Relaxed structures from a DFT study of an O vacancy near the interface of amorphous HfO2 on amorphous Al2O3

They can include metastable forms and reference structures, such as a clean host or a free molecule. Learned potentials proposed many of the starting structures, and made any amorphous part.

A periodic cell (Al52Hf40O157, charge +1, net moment 1 μB), relaxed in HSE06:
249
Lattice="11 0 0 0 11 0 0 0 23.3476" pbc="T T T"
Al 3.477 7.22 0.005
O 0.75 4.556 0.133
Hf 10.952 6.58 0.255
Hf 1.148 9.52 0.345
O 2.287 0.223 0.412
Hf 4.832 2.257 0.483
O 9.726 2.993 0.49
O 3.794 5.555 0.597
O 6.89 7.212 0.617
Hf 8.175 1.772 0.758
O 9.749 8.041 1.145
Hf 7.904 8.907 1.123
Hf 4.455 10.042 1.079
O 8.495 10.91 1.394
O 1.318 7.736 1.451
O 4.314 7.886 1.45
O 1.005 1.998 1.598
O 7.478 5.012 1.603
Hf 5.403 5.819 1.897
O 6.207 9.794 1.949
O 4.294 1.038 1.953
O 5.078 3.73 1.987
O 10.198 5.601 2.013
Hf 0.035 3.769 2.123
O 0.563 10.066 2.209
O 6.947 1.715 2.458
O 3.145 9.905 2.637
Hf 2.316 0.797 2.717
O 1.668 4.343 2.981
Hf 10.684 8.345 2.994
O 8.444 9.068 3.149
Hf 2.881 7.947 3.21
O 3.885 6.232 3.338
Hf 8.466 5.282 3.361
Hf 7.391 10.928 3.413
O 9.557 3.477 3.515
O 6.605 6.473 3.519
Hf 5.38 2.647 3.725
O 1.153 7.206 3.921
O 3.526 1.878 4.092
O 9.481 6.998 4.087
O 7.115 3.922 4.332
O 9.081 0.556 4.368
O 1.355 0.834 4.445
Hf 2.643 4.977 4.518
O 4.58 4.276 4.629
Hf 7.602 7.959 4.735
O 6.46 9.729 4.77
O 10.822 9.13 4.889
O 6.618 1.454 4.99
Hf 8.5 2.462 5.044
O 3.382 8.384 5.054
Hf 10.845 0.051 5.436
O 1.958 3.442 5.6
Hf 5.893 5.567 5.566
O 7.945 5.969 5.553
Hf 10.865 7.177 5.933
O 5.915 7.548 5.917
O 4.31 0.235 6.022
Hf 2.734 1.563 6.09
O 10.384 1.988 6.106
O 10.354 5.097 6.069
O 1.65 5.982 6.067
Hf 4.798 9.291 6.07
O 8.656 8.584 6.247
O 4.508 2.729 6.79
O 1.506 10.975 6.797
O 8.334 3.188 6.86
O 4.193 5.641 6.902
Hf 0.862 4.149 7.154
Hf 5.733 1.177 7.312
Hf 8.679 5.17 7.335
O 1.105 8.206 7.258
O 7.849 0.818 7.402
O 6.6 4.949 7.355
O 10.027 10.592 7.393
Hf 2.789 6.995 7.572
Hf 8.053 9.827 7.591
O 6.025 10.095 7.69
O 9.87 6.92 7.775
O 3.795 8.816 7.829
O 1.755 2.405 7.854
Hf 9.58 1.75 7.999
Hf 5.029 4.096 8.229
Hf 0.787 9.93 8.357
O 10.178 3.808 8.463
O 1.879 5.251 8.476
O 4.003 0.795 8.588
O 6.107 2.485 8.879
O 8.364 5.635 9.334
O 0.086 0.809 9.355
O 8.519 9.22 9.388
O 3.161 6.971 9.538
Hf 4.311 10.039 9.509
O 3.741 3.267 9.595
Hf 2.265 1.692 9.715
O 2.175 10.443 9.736
Hf 9.541 7.287 9.814
O 8.907 2.014 9.866
O 0.287 8.486 9.936
O 5.037 5.372 10.043
O 5.794 8.612 10.058
Hf 2.854 4.978 10.289
Hf 9.135 3.994 10.358
O 5.908 0.087 10.462
O 1.491 3.57 10.576
Hf 5.536 2.081 10.927
O 7.247 3.75 10.975
O 10.321 5.777 10.974
Hf 4.581 7.317 10.956
Hf 7.323 9.651 11.071
Hf 10.17 0.976 11.254
O 3.66 1.32 11.269
O 3.504 9.023 11.272
O 8.494 7.857 11.484
Al 6.104 4.881 11.62
Hf 1.412 9.019 11.576
O 1.186 1.402 11.721
O 8.296 0.281 11.766
O 10.174 2.996 11.839
O 3.079 6.146 11.947
O 6.18 6.613 11.971
O 4.743 3.809 12.138
O 10.85 10.149 12.097
Al 0.928 3.231 12.192
Al 10.693 6.114 12.666
Al 2.703 1.181 12.78
O 6.344 1.769 12.776
O 0.932 7.429 12.805
Al 7.536 7.256 12.918
O 6.909 9.043 12.968
O 0.748 4.779 13.126
Al 8.011 1.275 13.319
O 1.979 10.387 13.26
O 2.197 2.85 13.448
O 6.692 4.72 13.449
O 9.01 6.05 13.414
O 9.849 0.94 13.55
Al 2.587 6.55 13.611
O 4.107 0.52 13.739
Al 5.054 4.242 13.862
Al 0.218 10.749 13.882
O 3.409 8.105 14.028
O 8.557 2.852 14.207
Al 8.22 4.568 14.194
O 4.296 5.768 14.258
Al 3.439 9.911 14.295
Al 5.556 1.257 14.385
O 7.103 0.298 14.571
Al 1.479 4.053 14.735
O 6.731 7.304 14.721
Al 6.782 9.535 14.669
Al 10.142 2.168 14.91
O 0.754 1.187 14.988
O 5.234 2.932 15.04
Al 4.828 7.35 14.959
O 1.922 5.808 15.144
O 5.08 9.4 15.243
O 10.627 9.669 15.167
O 10.737 3.859 15.367
O 8.107 9.094 15.771
O 2.858 10.648 15.811
O 8.282 5.255 15.869
O 2.312 3.147 16.043
Al 8.114 7.27 15.96
Al 2.129 1.288 16.077
O 9.459 1.225 16.242
O 9.91 7.086 16.177
Al 9.185 10.424 16.339
O 5.191 0.847 16.465
Al 10.194 5.225 16.481
Al 10.982 8.494 16.466
O 4.31 7.177 16.654
Al 5.44 2.54 16.776
Al 2.235 6.251 16.866
Al 4.321 10.32 16.854
O 1.577 7.969 17.14
O 7.149 2.965 17.206
O 0.643 5.587 17.419
Al 8.344 1.696 17.486
Al 7.526 4.784 17.465
O 7.886 0.007 17.611
O 7.271 6.989 17.551
O 10.29 9.761 17.602
O 2.51 1.502 17.775
Al 2.581 3.346 17.819
Al 5.533 7.58 17.837
O 5.531 9.369 17.916
O 4.458 3.204 18.03
O 9.475 4.471 17.976
O 3.097 5.192 18.032
O 3.055 10.093 18.257
Al 4.785 4.881 18.597
Al 2.086 8.725 18.666
Al 6.891 10.154 18.727
O 1.1 3.539 18.892
O 9.025 2.046 19.048
Al 0.146 5.065 19.071
O 5.255 6.552 19.233
Al 10.664 10.431 19.201
Al 2.683 0.546 19.294
O 7.54 5.076 19.257
Al 7.932 6.902 19.378
O 7.573 8.762 19.525
O 0.838 0.666 19.588
Al 8.802 3.805 19.598
O 9.642 6.908 19.576
O 0.625 9.028 19.64
O 6.646 0.381 20.046
O 2.966 7.985 19.992
O 1.001 6.304 20.082
O 2.738 2.114 20.242
Al 0.964 2.36 20.182
O 9.384 10.744 20.349
O 5.089 4.353 20.388
Al 8.207 1.244 20.471
O 10.267 4.158 20.549
Al 10.914 7.64 20.47
O 3.695 10.72 20.633
O 7.816 2.988 20.842
Al 2.57 6.426 20.868
Al 5.642 6.043 21.004
Al 3.711 3.229 21.102
O 7.186 6.946 21.086
O 2.734 4.699 21.219
Al 7.143 8.671 21.236
Al 3.891 8.966 21.164
Al 5.275 0.292 21.288
O 5.104 2.152 21.481
O 5.587 9.38 21.46
Al 6.366 3.447 21.601
O 4.291 6.998 21.724
O 0.503 2.416 21.922
Al 9.412 10.539 22.102
O 10.987 8.177 22.191
O 8.406 0.962 22.251
Al 10.38 3.879 22.359
O 6.346 5.043 22.383
O 8.258 9.259 22.45
O 1.942 6.558 22.616
O 9.383 5.501 22.73
O 3.121 8.986 22.861
O 10.918 10.926 22.883
O 3.224 3.07 22.971
Al 2.501 4.732 23.016
O 5.254 0.32 23.084
Al 0.972 1.367 23.279
O 6.689 2.752 23.279
Al 7.699 5.732 23.311

A periodic cell (Al52Hf40O157, charge +1, net moment 1 μB), relaxed in HSE06:
249
Lattice="11 0 0 0 11 0 0 0 23.3476" pbc="T T T"
Al 7.758 5.74 0.004
O 0.764 4.553 0.139
Hf -0.001 6.577 0.273
O 2.324 0.23 0.41
Hf 1.18 9.528 0.352
Hf 4.796 2.213 0.469
O 9.724 3.014 0.497
O 3.834 5.531 0.568
O 6.938 7.211 0.656
Hf 8.179 1.79 0.792
Hf 7.937 8.903 1.122
Hf 4.483 10.005 1.093
O 9.775 8.039 1.153
O 4.341 7.858 1.432
O 8.495 10.916 1.419
O 1.336 7.741 1.477
O 1.02 1.992 1.589
O 7.518 4.994 1.628
Hf 5.432 5.783 1.873
O 4.326 1.011 1.984
O 5.083 3.706 1.987
O 10.232 5.605 2.031
O 6.229 9.761 1.98
Hf 0.052 3.762 2.123
O 0.574 10.068 2.213
O 7.007 1.724 2.543
O 3.143 9.878 2.619
Hf 2.319 0.777 2.709
O 1.683 4.334 2.989
Hf 10.718 8.324 2.998
Hf 2.904 7.915 3.188
O 8.473 9.059 3.157
O 3.912 6.206 3.325
Hf 8.492 5.272 3.379
Hf 7.406 10.902 3.41
O 9.57 3.462 3.517
O 6.623 6.465 3.522
Hf 5.365 2.638 3.721
O 1.19 7.161 3.934
O 3.512 1.87 4.088
O 9.509 6.992 4.101
O 7.121 3.924 4.339
O 9.068 0.537 4.397
O 1.346 0.824 4.434
Hf 2.639 4.993 4.524
O 4.574 4.263 4.633
Hf 7.623 7.952 4.735
O 6.498 9.735 4.812
O 10.859 9.112 4.89
Hf 8.492 2.451 5.038
O 3.406 8.378 5.026
O 6.576 1.481 5.068
Hf 10.844 0.037 5.43
Hf 5.901 5.567 5.531
O 1.949 3.448 5.599
O 7.957 5.967 5.556
Hf 10.866 7.163 5.94
O 5.94 7.548 5.921
O 4.29 0.214 6.01
Hf 2.718 1.553 6.07
O 10.389 1.977 6.101
O 10.356 5.085 6.072
O 1.643 5.971 6.112
Hf 4.801 9.27 6.071
O 8.691 8.556 6.253
O 4.453 2.719 6.771
O 1.5 10.962 6.794
O 8.348 3.184 6.855
O 4.198 5.67 6.864
Hf 5.75 1.181 7.222
Hf 0.875 4.142 7.165
O 6.578 4.916 7.323
Hf 8.672 5.157 7.324
O 1.118 8.191 7.275
O 7.86 0.81 7.367
O 10.023 10.579 7.391
Hf 2.787 6.975 7.609
Hf 8.044 9.82 7.563
O 6.019 10.112 7.682
O 1.752 2.389 7.847
O 9.894 6.896 7.788
O 3.812 8.787 7.838
Hf 9.579 1.746 7.984
Hf 4.97 4.105 8.165
Hf 0.775 9.912 8.344
O 10.181 3.805 8.472
O 2.014 5.155 8.479
O 3.995 0.799 8.584
O 6.113 2.499 8.788
O 0.083 0.806 9.344
O 8.342 5.638 9.314
O 8.494 9.212 9.366
Hf 4.305 10.048 9.496
O 3.807 3.224 9.628
O 3.089 6.974 9.596
Hf 2.265 1.665 9.693
O 2.165 10.418 9.728
O 8.877 2.004 9.848
Hf 9.517 7.284 9.803
O 0.258 8.49 9.942
O 5.011 5.388 10.035
O 5.779 8.616 10.054
Hf 9.1 3.988 10.34
O 5.914 0.103 10.414
Hf 2.904 4.947 10.358
O 1.532 3.534 10.572
Hf 5.488 2.098 10.768
O 7.201 3.777 10.938
O 10.294 5.773 10.959
Hf 4.562 7.335 10.958
Hf 7.305 9.657 11.053
Hf 10.164 0.961 11.222
O 3.65 1.277 11.246
O 3.497 9.036 11.304
O 8.466 7.875 11.481
Al 6.057 4.872 11.641
Hf 1.397 9.018 11.567
O 1.177 1.367 11.708
O 8.305 0.258 11.753
O 10.17 2.975 11.792
O 3.103 6.161 12
O 6.146 6.607 11.995
O 4.658 3.823 12.123
O 10.85 10.148 12.107
Al 0.92 3.188 12.166
O 6.385 1.825 12.612
Al 10.666 6.096 12.652
Al 2.691 1.134 12.755
O 0.922 7.416 12.796
Al 7.511 7.285 12.906
O 6.856 9.072 12.964
O 0.715 4.74 13.082
Al 8.021 1.303 13.261
O 1.97 10.375 13.309
O 2.176 2.811 13.444
O 8.961 6.026 13.37
O 9.835 0.961 13.535
O 6.597 4.673 13.471
Al 2.555 6.582 13.639
O 4.141 0.461 13.656
Al 4.956 4.199 13.868
Al 0.2 10.772 13.887
Al 5.561 1.331 14.084
O 8.52 2.867 14.158
Al 8.152 4.577 14.175
O 3.426 8.083 14.152
O 4.209 5.706 14.352
Al 3.455 9.918 14.351
O 7.014 0.372 14.513
Al 1.393 4.057 14.691
O 6.735 7.292 14.685
Al 6.724 9.604 14.661
Al 10.091 2.18 14.905
O 0.705 1.208 15.021
O 5.146 2.806 15.003
Al 4.884 7.267 14.991
O 1.749 5.849 15.104
O 10.568 9.715 15.161
O 10.662 3.876 15.342
O 5.066 9.435 15.334
O 8.05 9.145 15.749
O 8.221 5.27 15.846
O 2.916 10.791 15.811
Al 8.094 7.305 15.941
O 2.213 3.22 16.029
Al 2.088 1.369 16.097
O 9.874 7.118 16.093
O 9.381 1.262 16.23
Al 10.895 8.544 16.444
Al 9.132 10.465 16.359
Al 10.02 5.18 16.466
O 4.735 6.954 16.73
Al 5.386 2.537 16.8
Al 1.812 6.268 16.811
O 5.2 0.864 17.019
Al 4.297 10.392 16.953
O 1.499 8.011 17.107
O 7.08 2.978 17.193
Al 8.283 1.731 17.501
Al 7.475 4.764 17.488
O 0.364 5.63 17.48
O 7.878 0.022 17.626
O 7.412 7.046 17.597
O 10.254 9.793 17.605
O 2.528 1.617 17.782
Al 2.545 3.47 17.791
O 4.405 3.583 17.787
Al 4.64 5.379 17.838
O 9.309 4.366 17.921
O 2.874 5.397 17.855
Al 5.754 7.692 17.967
O 5.476 9.404 18.006
O 2.954 10.121 18.235
Al 2.046 8.728 18.671
Al 6.846 10.238 18.75
O 1.101 3.636 18.916
O 8.964 2.039 19.073
Al 0.082 5.133 19.174
O 5.239 6.508 19.169
Al 10.652 10.475 19.202
Al 2.687 0.59 19.277
O 7.519 5.093 19.298
Al 7.993 6.881 19.407
O 7.534 8.782 19.495
O 0.833 0.718 19.556
Al 8.741 3.793 19.618
O 9.701 6.852 19.62
O 0.594 9.053 19.64
O 2.965 8 19.972
O 6.655 0.395 20.107
O 1.038 6.343 20.098
O 2.762 2.136 20.238
Al 0.998 2.408 20.173
O 9.391 10.758 20.374
Al 8.204 1.255 20.527
O 10.226 4.181 20.546
Al 10.949 7.665 20.511
O 5.141 4.28 20.581
O 3.698 10.721 20.606
O 7.83 2.99 20.925
Al 5.679 5.953 20.932
Al 2.626 6.414 20.858
O 7.178 6.962 21.049
Al 3.762 3.251 21.085
Al 3.894 8.97 21.142
O 2.71 4.681 21.205
Al 7.138 8.68 21.224
Al 5.267 0.283 21.313
O 5.582 9.377 21.462
O 5.091 2.095 21.556
Al 6.358 3.457 21.668
O 4.316 6.966 21.672
O 0.499 2.435 21.906
Al 9.435 10.543 22.123
O 0.028 8.197 22.219
O 8.426 0.957 22.3
Al 10.376 3.888 22.363
O 6.438 5.072 22.436
O 8.273 9.253 22.442
O 1.974 6.554 22.623
O 9.429 5.528 22.741
O 3.147 8.972 22.852
O 10.959 10.935 22.879
O 3.184 3.043 22.984
Al 2.513 4.719 23.001
O 5.275 0.273 23.114
Al 1.02 1.388 23.256
O 6.664 2.732 23.341
Al 3.536 7.196 23.312

A periodic cell (Al52Hf40O157), relaxed in HSE06:
249
Lattice="11 0 0 0 11 0 0 0 23.3476" pbc="T T T"
O 0.779 4.534 0.144
Al 7.852 5.725 0.076
Hf 0.087 6.565 0.25
Hf 1.195 9.526 0.342
Hf 4.686 2.288 0.426
O 2.408 0.196 0.523
O 9.688 3.078 0.507
O 3.775 5.461 0.501
O 7.173 7.236 0.722
Hf 8.191 1.832 0.81
Hf 4.527 9.981 0.97
O 10.076 8.252 1.129
Hf 8.084 8.947 1.054
O 1.76 7.623 1.157
O 4.442 7.825 1.309
O 8.611 10.977 1.482
O 7.521 4.941 1.648
O 1 1.958 1.682
Hf 5.39 5.801 1.818
O 6.334 9.826 1.778
O 4.404 1.151 2.01
O 5.07 3.751 1.953
O 10.217 5.666 2.014
Hf 0.082 3.792 2.151
O 0.864 9.884 2.343
O 7.087 1.75 2.632
O 3.418 9.923 2.621
Hf 2.352 0.724 2.748
O 1.641 4.41 3.068
Hf 2.915 7.976 3.051
Hf 10.668 8.341 3.136
O 8.449 9.014 3.146
O 3.911 6.254 3.291
Hf 8.442 5.253 3.39
Hf 7.403 10.871 3.353
O 9.557 3.481 3.542
O 6.586 6.437 3.513
Hf 5.297 2.62 3.655
O 1.192 7.202 3.693
O 3.488 1.817 4.139
O 9.438 6.966 4.187
O 1.27 0.849 4.444
O 7.09 3.944 4.353
O 8.969 0.536 4.486
O 4.518 4.216 4.609
Hf 2.627 5.146 4.607
Hf 7.472 7.923 4.723
O 6.364 9.731 4.707
O 3.26 8.508 4.931
Hf 8.389 2.48 5.045
O 10.778 9.145 4.973
O 6.45 1.547 5.158
Hf 10.776 0.095 5.479
O 1.912 3.512 5.58
Hf 5.731 5.544 5.617
O 7.77 6.016 5.715
O 5.792 7.574 5.886
O 1.346 6.051 6.049
Hf 4.659 9.266 6.017
O 4.175 0.244 6.091
Hf 2.631 1.62 6.088
O 10.076 5.089 6.131
Hf 10.543 7.183 6.082
O 10.283 2.058 6.17
O 8.579 8.598 6.214
O 3.828 5.855 6.462
O 1.413 0.012 6.829
O 8.124 3.163 6.9
O 4.338 2.796 6.995
Hf 0.651 4.131 7.021
Hf 5.652 1.225 7.18
O 0.927 8.197 7.322
O 9.905 10.609 7.406
O 7.734 0.811 7.501
O 6.29 4.993 7.499
Hf 8.437 5.099 7.47
Hf 7.928 9.825 7.574
Hf 2.569 6.941 7.652
O 5.888 10.109 7.679
O 1.595 2.418 7.83
O 9.588 6.924 7.849
O 3.705 8.685 7.836
Hf 9.431 1.79 8.069
O 10.072 3.801 8.413
O 1.504 5.339 8.412
Hf 0.648 9.929 8.359
Hf 4.88 4.028 8.595
O 3.866 0.781 8.68
O 5.995 2.353 8.914
O 4.113 5.888 9.296
O 10.995 0.799 9.366
O 8.377 9.224 9.367
Hf 4.269 9.921 9.421
O 8.38 5.471 9.522
Hf 2.207 1.654 9.608
O 3.186 3.507 9.67
O 2.122 10.323 9.745
O 2.251 7.3 9.948
Hf 9.422 7.32 9.855
O 10.991 8.669 9.916
O 8.873 2.17 9.981
O 5.768 8.454 10.019
Hf 2.195 5.217 10.294
O 5.837 10.937 10.425
O 0.791 3.774 10.546
Hf 9.574 4.045 10.51
O 5.597 3.979 10.768
Hf 5.57 1.89 10.857
Hf 4.511 7.136 10.863
O 10.512 6.035 11.003
Hf 7.232 9.593 11.059
O 3.69 1.501 11.244
Hf 10.18 0.835 11.284
Hf 1.508 8.876 11.348
O 3.623 8.951 11.266
O 8.363 7.858 11.482
O 1.27 1.428 11.582
O 8.236 0.261 11.75
O 8.214 4.417 12.025
Al 6.488 4.747 12.027
O 3.213 5.951 12.035
O 6.124 6.49 12.013
O 10.15 2.69 12.097
O 10.979 10.112 12.11
Al 0.856 3.147 12.207
Al 2.729 1.192 12.726
O 6.448 2.058 12.679
Al 10.735 6.251 12.761
O 1.104 7.435 12.818
Al 7.477 7.314 12.954
O 6.839 9.086 12.995
O 0.613 4.739 13.071
Al 8.092 1.312 13.302
O 2.111 10.466 13.263
O 2.209 2.882 13.363
O 9.05 6.302 13.54
O 4.257 0.628 13.616
O 9.796 0.734 13.665
Al 2.737 6.62 13.651
O 6.519 4.564 13.816
Al 8.316 4.523 13.939
Al 0.308 10.678 13.874
O 3.504 8.188 14.139
Al 5.617 1.544 14.184
O 8.583 2.795 14.269
Al 3.578 10.03 14.284
O 7.003 0.458 14.52
Al 1.453 4.073 14.636
O 4.323 5.878 14.563
O 6.768 7.3 14.711
Al 6.81 9.69 14.664
O 0.813 1.209 14.906
Al 10.168 2.109 14.894
O 1.817 5.843 15.018
Al 5.383 4.599 15.148
Al 4.942 7.521 15.101
O 10.75 9.669 15.212
O 10.768 3.806 15.32
O 5.156 9.509 15.31
O 5.201 2.765 15.428
O 8.159 9.165 15.691
O 8.341 5.192 15.769
O 3.103 10.932 15.765
Al 8.202 7.26 15.86
Al 2.143 1.416 16.032
O 2.329 3.243 15.979
O 9.966 7.077 16.135
O 9.588 1.246 16.323
Al 10.106 5.117 16.413
Al 9.233 10.454 16.384
Al 10.97 8.493 16.488
Al 1.909 6.232 16.731
O 4.83 7.19 16.831
Al 4.258 10.44 17.038
O 1.577 7.946 17.103
Al 5.434 2.506 17.243
O 7.162 2.944 17.396
Al 7.578 4.759 17.407
O 0.499 5.521 17.393
Al 8.46 1.752 17.548
O 7.505 6.981 17.526
O 7.931 0.067 17.586
O 5.306 0.799 17.575
O 10.291 9.731 17.64
O 2.516 1.604 17.729
O 3.046 5.314 17.661
Al 4.789 5.55 17.731
Al 2.555 3.454 17.773
O 9.441 4.308 17.895
O 5.374 9.446 17.992
Al 5.956 7.837 18.098
O 2.855 10.128 18.17
O 4.346 3.386 18.381
Al 6.621 10.531 18.585
Al 2.102 8.669 18.664
O 1.174 3.612 18.931
O 9.07 2.033 19.148
Al 0.127 5.088 19.096
O 7.635 5.095 19.2
O 5.367 6.54 19.163
Al 10.697 10.431 19.227
Al 2.673 0.565 19.252
O 7.31 8.816 19.31
Al 8.068 6.847 19.351
O 0.846 0.707 19.558
Al 8.799 3.793 19.622
O 9.776 6.885 19.554
O 0.676 9.026 19.65
O 1.161 6.305 19.931
O 3.079 7.955 19.91
O 6.681 0.455 20.132
O 2.807 2.069 20.236
Al 1.061 2.385 20.204
Al 4.072 3.311 20.326
O 9.412 10.73 20.369
O 10.275 4.236 20.532
O 5.454 4.395 20.5
Al 0.06 7.597 20.475
O 3.76 10.673 20.513
Al 8.25 1.27 20.568
Al 2.743 6.336 20.762
O 7.904 3.029 20.974
Al 5.765 6.055 20.984
O 7.281 7.036 20.996
O 2.98 4.566 21.077
Al 7.189 8.783 21.105
Al 3.97 8.92 21.133
Al 5.239 0.364 21.274
O 5.063 2.229 21.445
O 5.633 9.416 21.545
Al 6.418 3.52 21.717
O 4.343 6.986 21.687
O 0.507 2.449 21.905
Al 9.543 10.588 22.118
O 0.096 8.118 22.169
O 8.486 0.968 22.329
Al 10.385 3.887 22.36
O 1.957 6.374 22.404
O 8.35 9.289 22.375
O 6.474 5.153 22.521
O 9.483 5.552 22.729
O 3.123 8.985 22.772
Al 2.529 4.587 22.859
O 0.073 10.948 22.858
O 5.152 0.397 23.049
O 2.828 2.83 23.224
Al 1.366 1.601 23.289
O 6.626 2.711 23.341
Al 3.333 7.17 23.345

A periodic cell (Al52Hf40O158), relaxed in r2SCAN:
250
Lattice="11 0 0 0 11 0 0 0 23.3476" pbc="T T T"
O 0.78 4.558 0.151
Hf 10.991 6.583 0.268
O 2.326 0.238 0.384
Hf 1.192 9.525 0.358
Hf 4.841 2.259 0.459
O 9.739 3.026 0.516
O 3.823 5.541 0.596
O 6.919 7.199 0.627
Hf 8.197 1.798 0.777
Hf 4.5 10.03 1.036
Hf 7.935 8.9 1.125
O 9.774 8.036 1.181
O 4.367 7.856 1.427
O 8.504 10.909 1.387
O 1.351 7.731 1.477
O 1.047 2.016 1.583
O 7.52 4.991 1.6
Hf 5.447 5.816 1.883
O 4.33 1.041 1.951
O 5.106 3.727 1.958
O 10.245 5.615 2.042
O 6.217 9.769 1.983
Hf 0.111 3.788 2.167
O 0.58 10.067 2.222
O 6.985 1.713 2.494
O 3.133 9.881 2.52
Hf 2.307 0.765 2.687
O 1.713 4.404 3.049
Hf 10.752 8.3 3.021
Hf 2.938 7.932 3.167
O 8.455 9.071 3.172
Hf 8.508 5.278 3.361
O 4.008 6.26 3.423
Hf 7.38 10.907 3.425
O 9.589 3.466 3.518
O 6.667 6.5 3.482
Hf 5.343 2.603 3.683
O 1.247 7.149 3.955
O 3.513 1.787 4.08
O 9.524 6.996 4.115
O 7.118 3.934 4.294
O 9.052 0.553 4.379
O 1.284 0.864 4.396
O 4.555 4.199 4.587
Hf 2.66 5.08 4.641
Hf 7.628 7.963 4.752
O 3.402 8.576 4.936
O 10.857 9.114 4.902
O 6.526 9.765 4.895
O 6.564 1.48 5.029
Hf 8.479 2.47 5.027
Hf 10.814 0.049 5.428
Hf 5.858 5.569 5.436
O 7.93 5.973 5.547
O 1.943 3.467 5.584
O 5.906 7.545 5.879
Hf 2.676 1.535 6.025
Hf 10.82 7.149 5.984
O 4.256 0.199 6.099
O 10.345 1.995 6.116
O 10.297 5.064 6.05
Hf 4.784 9.245 6.125
O 1.558 5.99 6.217
O 8.7 8.536 6.285
O 4.034 5.673 6.611
O 4.378 2.686 6.726
O 1.472 10.934 6.757
O 8.272 3.18 6.853
Hf 0.833 4.117 7.158
O 6.465 4.927 7.248
Hf 5.697 1.218 7.28
Hf 8.602 5.132 7.323
O 1.126 8.185 7.322
O 7.796 0.836 7.428
O 9.976 10.608 7.385
Hf 8.005 9.839 7.557
O 1.7 2.327 7.807
Hf 2.704 6.92 7.822
O 9.873 6.862 7.799
O 5.98 10.112 7.75
O 3.861 8.646 7.915
Hf 9.52 1.786 8.024
Hf 4.78 4.195 8.042
Hf 0.717 9.908 8.336
O 10.178 3.806 8.438
O 2.084 5.034 8.471
O 4.088 0.831 8.699
O 6.069 2.653 8.796
O 8.297 5.595 9.308
O 0.042 0.826 9.352
O 4.567 5.771 9.418
O 8.461 9.23 9.35
O 3.689 3.191 9.49
Hf 4.359 10.003 9.514
Hf 2.186 1.648 9.674
O 2.167 10.389 9.667
Hf 9.462 7.283 9.8
O 8.813 2.094 9.89
O 2.521 7.1 9.896
O 0.129 8.553 9.891
O 5.827 8.542 10.079
Hf 9.165 4.056 10.446
Hf 2.885 4.883 10.436
O 5.898 0.063 10.473
Hf 5.295 2.109 10.642
O 1.466 3.512 10.562
Hf 4.56 7.237 10.89
O 10.339 5.825 10.955
Hf 7.297 9.664 11.056
Hf 10.166 0.922 11.247
O 3.567 1.279 11.233
O 3.588 9.02 11.256
Hf 1.475 8.894 11.425
O 4.794 3.946 11.514
O 8.402 7.841 11.462
O 1.157 1.356 11.727
O 7.714 4.274 11.685
O 8.279 0.287 11.758
O 10.193 2.921 11.849
O 10.918 10.087 12.05
O 3.263 6.056 12.082
O 6.068 6.5 12.103
Al 0.915 3.179 12.192
Al 6.137 4.717 12.27
O 6.359 2.035 12.552
Al 10.711 6.132 12.664
Al 2.665 1.14 12.771
O 1.01 7.398 12.766
Al 7.475 7.295 12.92
O 6.867 9.082 12.974
O 0.719 4.746 13.084
Al 8.023 1.379 13.222
O 2.047 10.373 13.255
O 2.228 2.849 13.4
O 9.009 6.109 13.433
O 9.849 0.872 13.543
O 4.165 0.585 13.668
Al 2.682 6.582 13.661
Al 0.264 10.688 13.82
O 6.547 4.567 13.989
O 3.469 8.161 14.033
Al 5.555 1.542 14.051
Al 8.294 4.567 14.147
O 8.627 2.851 14.162
Al 3.525 9.975 14.294
O 6.976 0.494 14.457
O 4.335 5.811 14.513
Al 6.788 9.727 14.627
Al 1.51 4.06 14.693
O 6.753 7.278 14.728
O 0.82 1.169 14.916
Al 10.195 2.139 14.868
Al 4.863 7.488 15.011
O 1.901 5.826 15.108
Al 5.298 4.544 15.219
O 10.71 9.651 15.157
O 5.146 9.452 15.276
O 5.206 2.71 15.371
O 10.793 3.828 15.351
O 8.136 9.202 15.655
O 3.043 10.778 15.822
O 8.405 5.193 15.863
Al 8.133 7.354 15.935
O 2.365 3.173 16.015
Al 2.151 1.325 16.06
O 9.557 1.222 16.236
O 9.916 7.112 16.171
Al 9.275 10.423 16.343
Al 10.226 5.21 16.467
Al 0.025 8.476 16.458
O 4.197 7.297 16.67
Al 2.285 6.274 16.835
O 5.807 4.938 16.904
Al 4.296 10.242 17.034
Al 5.53 2.263 17.114
O 1.59 7.961 17.141
O 7.242 2.847 17.343
O 5.4 0.574 17.428
Al 7.553 4.689 17.373
O 0.68 5.597 17.395
O 7.293 7.112 17.504
Al 8.512 1.661 17.551
O 10.361 9.737 17.6
O 8.024 10.981 17.633
O 2.454 1.511 17.77
Al 2.589 3.34 17.819
Al 5.516 7.5 17.815
O 9.572 4.426 17.987
O 3.129 5.154 17.954
O 5.44 9.219 18.024
O 4.433 3.105 18.177
O 2.939 10.081 18.27
Al 4.813 4.829 18.509
Al 6.74 10.29 18.602
Al 2.047 8.683 18.694
O 1.129 3.548 18.909
Al 0.159 5.06 19.046
O 9.18 2.027 19.115
O 7.55 5.095 19.131
O 5.245 6.468 19.186
Al 10.658 10.405 19.222
Al 2.671 0.547 19.295
Al 7.935 6.992 19.279
O 9.639 6.938 19.55
O 7.562 8.881 19.451
O 0.829 0.648 19.599
Al 8.816 3.829 19.581
O 0.619 9.01 19.689
O 2.988 7.968 19.986
O 6.682 0.407 20.073
O 1.008 6.303 20.075
Al 0.935 2.345 20.174
O 2.708 2.08 20.285
O 5.13 4.335 20.381
O 9.41 10.723 20.395
Al 8.253 1.236 20.484
Al 10.9 7.621 20.494
O 10.262 4.199 20.566
O 3.733 10.712 20.606
O 7.803 2.99 20.785
Al 5.683 6.04 20.948
Al 2.588 6.415 20.855
O 7.189 6.997 20.985
Al 3.727 3.22 21.056
Al 3.929 8.961 21.138
O 2.756 4.691 21.207
Al 7.179 8.735 21.154
Al 5.307 0.297 21.278
O 5.105 2.151 21.493
O 5.609 9.385 21.498
Al 6.375 3.453 21.584
O 4.331 6.981 21.7
O 0.487 2.425 21.919
Al 9.432 10.546 22.142
O 0.006 8.168 22.22
O 8.458 0.999 22.272
O 6.413 5.065 22.346
Al 10.393 3.89 22.37
O 8.27 9.257 22.452
O 1.976 6.555 22.613
O 9.419 5.528 22.742
O 3.155 8.976 22.848
O 10.953 10.925 22.907
O 3.211 3.051 22.971
Al 2.524 4.721 23.009
O 5.314 0.329 23.086
Al 1.013 1.383 23.256
O 6.71 2.765 23.273
Al 7.737 5.728 23.318
Al 3.533 7.204 23.321
